First-principles data

compound, space group, case, functional, remark, result
rhombohedral CLa5, "R-3m, #166", -, r2SCAN+D3(BJ), -, density of states within about 0.2 eV of the Fermi level 0.986 states/eV per atom
triclinic AlAsGaIn2Sb3, "P1, #1", -, MACE-MPA-0 (machine-learned potential), -, formation energy -0.2 eV/atom
MgPtCuSn, F-43m, -, PET-OMAD-S (machine-learned potential), -, formation energy -0.4 eV/atom
Mg2NiGa3, Pmm2, -, PET-OMat-S (machine-learned potential), -, shear modulus (Hill average) 16.38 GPa; Young's modulus (Hill average) 45.19 GPa; Poisson's ratio (Hill average) 0.380; longitudinal speed of sound in a polycrystal 4.058 km/s; transverse speed of sound in a polycrystal 1.788 km/s; elastic Debye temperature 233.3 K
tetragonal Al2LaPt2, "P4/mmm, #123", lattice parameters set to LaPt2Zn2 values, PBEsol, -, lowest optical phonon at the zone centre (negative if imaginary) 92.03 cm⁻¹; resistivity from phonons at 300 K (in the basal plane) 16.50 μΩ cm; resistivity from phonons at 300 K (along c) 49.53 μΩ cm; electron-phonon coupling constant λ 0.635; electrons' mean free path at 300 K 4.999 nm
Pd2CuSn4, R-3m, -1.6% biaxial strain in the (10-10) plane, MACE-MPA-0 (machine-learned potential), -, lowest optical phonon at the zone centre (negative if imaginary) 46.48 cm⁻¹
hexagonal PbSc2, "P6_3/mmc, #194", -, HSE06, -, calculated band gap 0.0 eV
triclinic AuPSSe, "P1, #1", -, MACE-MPA-0+D3(BJ) (machine-learned potential), -, bulk modulus 37 GPa
orthorhombic GaH2K, "Cmcm, #63", -, PET-OMAD-S (machine-learned potential), -, formation energy -0.2 eV/atom
rhombohedral HgMg4S2Te3, "R3m, #160", -, HISS, -, calculated smallest direct gap 1.457 eV
CrPt2Pd, P4/mmm, -, PBEsol, -, bulk modulus 241 GPa
Na2LaBiSe4, P2/m, -, PBEsol, -, mean electronic relative permittivity 7.852; long-wavelength refractive index (mean over directions) 2.802
orthorhombic As2B3In2Sb3, "Imm2, #44", -, PET-MAD-S 1.6 (machine-learned potential), -, volume 22 Å³/atom
cubic PtSiTi, "F-43m, #216", -, PBEsol+DMFT, -, calculated band gap 0.9 eV
ScInN2, Pmmn, -, r2SCAN+rVV10, doubtful: it includes the strain energy of another functional's geometry, formation energy -1.1 eV/atom
monoclinic BaCaNi, "P2_1/m, #11", +1% uniaxial deformation along [100], r2SCAN, -, "energy relative to the unstrained cell 0.111 meV/atom; uniaxial stress, positive in tension 0.089 GPa"